First-principles data

(0 1 0)-oriented MoTaV₂C₄ surface (C2/m, #12), 7.5-Å-thick slab by PET-OMAD-S (machine-learned potential) → surface formation energy 3.03 J/m^2
(11-20)-oriented HfAl₂PbO₆ surface (P-3m1, #164), 5.2-Å-thick slab by CHGNet 0.3.0 (machine-learned potential) → surface formation energy 0.50 J/m^2
Zr2CO (P4/mmm), (110) surface, 9.2 Å film by PBE (remark: doubtful: it includes the strain energy of another functional's geometry) → surface formation energy 1.22 J/m^2
In (indium metal) (R-3m, #166), (10-10) facet, 9.3-Å-thick slab by WC (remark: doubtful: it includes the strain energy of another functional's geometry) → surface formation energy 0.48 J/m^2 [measured: In (I4/mmm): mean surface energy 0.674 J/m² (high temperature, near melting point)]
ZrSiC2 (R3m), (11-20) surface, 9.9 Å film by PBEsol → surface formation energy 1.36 J/m^2
ReGe2 (C2/m), (100) surface, 12.0 Å film by r2SCAN → surface formation energy 1.70 J/m^2
fluorite-type CoSi2 (Fm-3m), (111) surface, 15.3 Å film by revPBE (remark: doubtful: it includes the strain energy of another functional's geometry) → surface formation energy 1.33 J/m^2
(0 0 1)-oriented B20 PtAl surface (P2₁3, #198), 4.9-Å-thick slab by PBEsol → surface formation energy 1.63 J/m^2